DFT results

BaYAg2 [P4/mmm] by r²SCAN -> average volume per atom 28.3 Å³ per atom
Ti6Mn3TlSn2 [Cmmm] by r²SCAN -> mean density of states in a window of roughly ±0.4 eV centred on EF 0.738 states/eV per atom
ZrPd2Ga [P63/mmc] by r²SCAN -> heat of formation -0.79 eV per atom
B₂CS [I-42d] by PBEsol on HSE06 bands with spin–orbit coupling -> directionally averaged electron mobility at 300 K 547.1 cm2/V·s, ab-plane electron mobility μe at T = 300 K 791.3 cm2/V·s, c-axis component of the electron mobility tensor at 300 K 58.57 cm2/V·s, Tr(μh)/3 at T = 300 K 928.1 cm2/V·s, basal-plane hole mobility at 300 K 850.9 cm2/V·s, out-of-plane (c-axis) hole mobility at 300 K 1082 cm2/V·s